* Ba1 La1 N5 Ti2 (P4/mmm, #123): PET-MAD-S 1.6 (machine-learned potential) volume 14.2 Å³ per atom
* Nb2Mo2S7Se (Pm): r2SCAN+rVV10+SOC density of states within about 0.4 eV of the Fermi level 0.485 states/eV per atom